{"compound": "bare Cu(111)", "system": "(cyclopentadienyl)tris(dimethylamido)hafnium adsorbed on a full inhibitor layer of butylamine (bound by BuNH2 → C4H10N* + ½ H2; 6.1 per nm²), less one molecule per cell,, 1.48 nm² cell, gas at 10 Pa", "method": "transition-state theory on rev-vdW-DF2//r²SCAN+rVV10", "remark": "not checked against measurements; with estimated vibrations", "lg θeq for molecular adsorption at 250 °C, with no reactions considered": -11.4}
{"compound": "polar orthorhombic (Pca21) ZrO2 with Al on 6.25% of the cation sites, Sc on 6.25% of the cation sites and compensating vacancies on 3.12% of the O sites", "system": "stress-free, one quasi-random Zr28Al2Sc2O62 cell, single domain, axis 1 the long one and 3 along the polarization as counted from fluorite", "method": "r2SCAN", "remark": "not checked against measurements; the polar phase is strongly distorted; a more distorted form of the stress-free polar phase is lower", "d33 [pm/V]": -4.8, "d31 [pm/V]": -0.1, "d32 [pm/V]": -2.6, "d15 [pm/V]": -0.6, "d24 [pm/V]": 13.2, "thin-film piezoelectric coefficient d33,f along c, substrate-clamped [pm/V]": -5.66}
{"compound": "bare Ir(111)", "system": "intact adsorbed SiMe3(OMe), coverage 0.98 per nm²", "method": "r²SCAN on r²SCAN+rVV10 geometries", "work function with the adsorbate present [eV]": 4.28}
{"compound": "InGaZnO₄ (amorphous, quench rate = 3 K/ps)", "system": "O atom (bonded to 3 In and 1 Ga at 1.92 to 2.28 Å), quenched structure 8, no defects", "method": "r2SCAN", "remark": "such values missed their lab check; a learned potential made the glass", "NQCC C_Q for ¹⁷O [MHz]": -1.66, "asymmetry parameter η of the electric field gradient tensor": 0.70}